First-principles data

Formula	Space group	Case	Theory	Remark	Principal ⁷³Ge hyperfine value (smallest in size) [MHz]	Principal ⁷³Ge hyperfine value (middle in size) [MHz]	Principal ⁷³Ge hyperfine value (largest in size) [MHz]
alpha-quartz germanium(IV) oxide	-	Si_Ge-Al_Ge complex, charge 0, spin 1/2, about C1 symmetry, nucleus: Ge with 4 O at 1.73 to 1.75 Å, 3.72 Å from the atom with the most spin	HSE	HSE06, which gave the structure, may spread the hole too far; the isotropic part lacks core polarization	0.60	0.74	0.76
germanium-I	-	V_Ge-P_Ge complex, at the measured lattice, charge -2, spin 1/2, about Cs symmetry, nucleus: Ge with 4 Ge at 2.45 to 2.46 Å, 4.29 Å from the atom with the most spin, mean of 2 alike	HSE	probably depends on the cell's size; sensitive to the k-mesh; the isotropic part lacks core polarization	-3.56	-3.68	-7.29
alpha-aluminum(III) oxide	R-3c	O_i-Ge_Al complex, charge 0, spin 1/2, about C1 symmetry, nucleus: Ge with 6 O at 1.83 to 2.03 Å, part of the defect, 2.77 Å from the atom with the most spin	HSE	this charge is never the stable one; the isotropic part lacks core polarization	8.38	8.45	9.08
zinc-blende Si0.5Ge0.5	-	Ni_Si defect, an ordered alloy, charge -2, spin 1, about C3v symmetry, nucleus: Ge with 4 Si at 2.40 to 2.41 Å, 6.05 Å from the atom with the most spin, mean of 6 alike	HSE	the isotropic part lacks core polarization	-4.14	-4.23	-5.59
cubic Y2O3	Ia-3	F on O's site next to Ge on Y's site, charge -1, spin 1/2, on the Y site with 6 O at a mean 2.28 Å, about C1 symmetry, nucleus: Ge with 2 O at 1.89 to 1.92 Å, part of the defect and with the most spin	HSE	the isotropic part lacks core polarization	-27.2	-30.1	-115